First-principles data

Crystal & Space group & Case & Method & Remark & Isotropic ⁸⁹Y hyperfine coupling a [MHz] & Axial ⁸⁹Y hyperfine coupling b (A∥ = a + 2b) [MHz] \\
\hline
cubic Y2O3 & Ia-3 & Hf on Y's site next to Hf on Y's site, charge -1, spin 1/2, on the Y site with 6 O at a mean 2.28 Å and the Y site with 6 O at a mean 2.28 Å, about C1 symmetry, nucleus: Y with 6 O at 2.25 to 2.36 Å, 3.77 Å from the atom with the most spin & DD-PBE0 on HSE06 geometries & hardly checked against measurements for such a metal; the orbital term is left out, and may be large; the isotropic part lacks core polarization & -28.6 & -3.54 \\